Computed values

La2ScRh3Ge4 (space group P-4m2, #115) by r²SCAN -> hyperbolic spectral bandwidth Δ(ħω) 0.00 eV, ⟨ε_2^inter⟩ (800–2500 nm) 32
Mg8Rh2Au (space group C2/m) by r²SCAN -> hyperbolic spectral bandwidth Δ(ħω) 0.00 eV, ⟨ε_2^inter⟩ (800–2500 nm) 40